Simulation summary

We ran MACE-MPA-0 (machine-learned potential) on NiSbAs(010) surface (space group Pmn2_1) (thickness t = 9.8 Å) and found that its surface energy is 0.95 J/m².
When Sc5RhPd4(110) surface (space group P4/mmm) (thickness t = 9.2 Å) is calculated with SevenNet-0 (machine-learned potential), the surface energy is 1.02 J/m².
We ran MACE-MPA-0 (machine-learned potential) on the (10-10) surface of BaMgAu (space group P-62m) (21.0 Å film) and found that its surface energy is 0.41 J/m².
We ran PET-OMAD-S (machine-learned potential) on Al5P3Sb2(100) surface (space group Imm2) (thickness t = 6.1 Å) and found that its surface energy is 0.81 J/m².
When TiRu2Pt2Al3(110) surface (space group P4mm) (thickness t = 4.4 Å) is calculated with HSE06 (remark: doubtful: it includes the strain energy of another functional's geometry), the surface energy is 2.03 J/m².
When Ni3CuAl2(110) surface (space group P4/mmm) (thickness t = 4.1 Å) is calculated with PET-OMat-S (machine-learned potential), the surface energy is 1.62 J/m².
When Ca3Ag3AsSb2(10-10) surface (space group P-62m) (thickness t = 6.3 Å) is calculated with PET-OMat-S (machine-learned potential), the surface energy is 0.74 J/m².
We ran r2SCAN on the (110) surface of RbTlS (space group C2/m) (8.4 Å film) (remark: doubtful: it includes the strain energy of another functional's geometry) and found that its surface energy is 0.20 J/m².
We ran PET-OMat-S (machine-learned potential) on La3Ir3Ga2(110) surface (space group Cmcm) (thickness t = 7.8 Å) and found that its surface energy is 0.98 J/m².
When Au4InGa2(10-11) surface (space group R-3m) (thickness t = 10.9 Å) is calculated with r2SCAN, the surface energy is 0.58 J/m².
When Ga3NPSb(010) surface (space group Cm) (thickness t = 3.7 Å) is calculated with HISS (remark: doubtful: it includes the strain energy of another functional's geometry), the surface energy is 0.37 J/m².
We ran r2SCAN on MgAg2In(110) surface (space group Fm-3m) (thickness t = 7.0 Å) and found that its surface energy is 0.77 J/m².
When Mg2HgZn2Se5(100) surface (space group I-4m2) (thickness t = 4.1 Å) is calculated with PBEsol, the surface energy is 0.33 J/m².
We ran r2SCAN on the (100) surface of Sr2Ag2In (space group C2/c) (10.2 Å film) and found that its surface energy is 0.59 J/m².
When Nb3Al2(100) surface (space group P4/mbm) (thickness t = 17.4 Å) is calculated with r²SCAN+SOC (remark: doubtful: it includes the strain energy of another functional's geometry), the surface energy is 2.64 J/m².
We ran MACE-MPA-0 (machine-learned potential) on AuCu2Zn(110) surface (space group Pmm2) (thickness t = 4.3 Å) and found that its surface energy is 0.79 J/m².
When the (11-20) surface of Mg2CdZnSe4 (space group P3m1) (10.4 Å film) is calculated with mBEEF (remark: doubtful: it includes the strain energy of another functional's geometry), the surface energy is 0.36 J/m².
We ran r2SCAN on AuCu2(001) surface (space group I4_1/amd) (thickness t = 5.7 Å) and found that its surface energy is 1.20 J/m².
When the (001) surface of Ni3Si4 (space group C2/m) (9.0 Å film) is calculated with MS-PBEl (remark: doubtful: it includes the strain energy of another functional's geometry), the surface energy is 1.72 J/m².
When MnNi2(001) surface (space group I4_1/amd) (thickness t = 16.2 Å) is calculated with MEAM (force field), the surface energy is 1.79 J/m².
When Y5PtZn4(101) surface (space group P4/mmm) (thickness t = 13.8 Å) is calculated with LDA (remark: doubtful: it includes the strain energy of another functional's geometry), the surface energy is 1.43 J/m².
We ran HSE06 on PdFeOTe(101) surface (space group P4/nmm) (thickness t = 10.5 Å) (remark: doubtful: it includes the strain energy of another functional's geometry) and found that its surface energy is 0.37 J/m².
We ran HSE06 on CaPd2Sn(010) surface (space group Pmmn) (thickness t = 10.2 Å) (remark: doubtful: it includes the strain energy of another functional's geometry) and found that its surface energy is 1.04 J/m².
We ran r²SCAN+SOC on Cs2GeBr6(111) surface (space group Fm-3m) (thickness t = 12.3 Å) (remark: doubtful: it includes the strain energy of another functional's geometry) and found that its surface energy is 0.08 J/m².
When orthorhombic Ti3Sn(110) surface (thickness t = 10.0 Å) is calculated with HSE06 (remark: doubtful: it includes the strain energy of another functional's geometry), the surface energy is 1.64 J/m².
When Pt4Ni3Sn(100) surface (space group I4/mmm) (thickness t = 3.9 Å) is calculated with SevenNet-0 (machine-learned potential), the surface energy is 1.65 J/m².
We ran PBEsol on GdTaO4(010) surface (space group P2/c) (thickness t = 10.9 Å) and found that its surface energy is 0.72 J/m².
When RbAuCdS2(001) surface (space group Pcca) (thickness t = 10.4 Å) is calculated with PET-MAD-S 1.6 (machine-learned potential), the surface energy is 0.57 J/m².
We ran PBEsol on the (010) surface of Ag3O4 (space group P21/c) (13.8 Å film) and found that its surface energy is 1.05 J/m².
When the (010) surface of EuIrSn2 (space group Cmcm) (11.0 Å film) is calculated with r2SCAN (remark: doubtful: it includes the strain energy of another functional's geometry), the surface energy is 0.75 J/m².
When TaNb2Mo3(010) surface (space group Amm2) (thickness t = 8.0 Å) is calculated with MS-B86bl (remark: doubtful: it includes the strain energy of another functional's geometry), the surface energy is 3.16 J/m².
In experiments on SiO2 (amorphous, fused silica), the mean surface energy is 0.3 J/m² (approximate, solid-vapour). We ran r²SCAN+rVV10 on α-cristobalite SiO2(001) surface (space group P4_12_12) (thickness t = 8.8 Å) (remark: doubtful: it includes the strain energy of another functional's geometry) and found that its surface energy is 2.23 J/m².